{"compound": "CaFe2O4-type Rh2NaO4", "method": "DFT-PBEsol", "net magnetic moment μ [μB/atom]": 0.00}
{"compound": "Zr7TiMo4O16(PO4)8", "space_group": "P1", "method": "hybrid DFT (HSE06)", "net magnetic moment μ [μB/atom]": 0.00}
{"compound": "intermetallic TiNi3Al2", "space_group": "No. 164", "method": "DFT-PBEsol", "net magnetic moment μ [μB/atom]": 0.00}
{"compound": "intermetallic HfPdGa", "space_group": "No. 189", "method": "DFT (r2SCAN)", "net magnetic moment μ [μB/atom]": 0.00}
{"compound": "Hf3Pd4As4 (hafnium palladium arsenide)", "space_group": "No. 71", "method": "DFT (r2SCAN)", "net magnetic moment μ [μB/atom]": 0.00}
{"compound": "intermetallic Mg2Pt2Ga", "space_group": "No. 71", "method": "DFT (r2SCAN)", "net magnetic moment μ [μB/atom]": 0.00}
{"compound": "VO2 (vanadium oxide)", "space_group": "No. 5", "method": "hybrid DFT (HSE06)", "remark": "the magnetic order is undecided", "net magnetic moment μ [μB/atom]": 0.33}
{"compound": "intermetallic InSn4Bi", "space_group": "No. 12", "method": "DFT (r2SCAN)", "net magnetic moment μ [μB/atom]": 0.00}
{"compound": "intermetallic Nb2Ni7", "space_group": "No. 12", "method": "DFT (r2SCAN)", "net magnetic moment μ [μB/atom]": 0.00}
{"compound": "Sr24Ca7ZnO32 (strontium calcium zinc oxide)", "space_group": "No. 160", "method": "PBE0", "net magnetic moment μ [μB/atom]": 0.00}
{"compound": "Np3Te4 (neptunium telluride)", "space_group": "No. 220", "method": "r2SCAN+rVV10", "net magnetic moment μ [μB/atom]": 1.86}
{"compound": "TiW3", "space_group": "Fm-3m", "method": "DFT (r2SCAN)", "net magnetic moment μ [μB/atom]": 0.00}
{"compound": "NiRh2Te2", "space_group": "Ibam", "method": "DFT (r2SCAN)", "net magnetic moment μ [μB/atom]": 0.00}
{"compound": "Rh5GeSi2", "space_group": "No. 55", "method": "DFT (r2SCAN)", "net magnetic moment μ [μB/atom]": 0.00}
{"compound": "intermetallic Ta6NbW3", "space_group": "No. 11", "method": "DFT (r2SCAN)", "net magnetic moment μ [μB/atom]": 0.00}
{"compound": "ZrTi5N2 (zirconium titanium nitride)", "space_group": "No. 156", "method": "DFT (r2SCAN)", "net magnetic moment μ [μB/atom]": 0.00}
{"compound": "1T-HfSe2", "space_group": "No. 164", "method": "optB88-vdW", "net magnetic moment μ [μB/atom]": 0.00}
{"compound": "intermetallic AgAu5Al", "space_group": "No. 123", "method": "DFT (r2SCAN)", "net magnetic moment μ [μB/atom]": 0.00}
{"compound": "Y7ScV8O32 (yttrium scandium vanadium oxide)", "space_group": "No. 82", "method": "r2SCANh", "net magnetic moment μ [μB/atom]": 0.00}
{"compound": "MgS2 (magnesium sulfide)", "space_group": "No. 205", "method": "DFT (r2SCAN)", "net magnetic moment μ [μB/atom]": 0.00}
{"compound": "HfBr", "space_group": "R-3m", "method": "r2SCAN+D4", "net magnetic moment μ [μB/atom]": 0.00}
{"compound": "LiAuI4 (lithium gold iodide)", "space_group": "No. 14", "method": "r2SCAN+rVV10", "net magnetic moment μ [μB/atom]": 0.00}
{"compound": "Fe7Co4Ga", "space_group": "C2/m", "method": "DFT (r2SCAN)", "net magnetic moment μ [μB/atom]": 2.15}
{"compound": "MgBa2C6O6N6", "space_group": "No. 148", "method": "DFT (r2SCAN)", "net magnetic moment μ [μB/atom]": 0.00}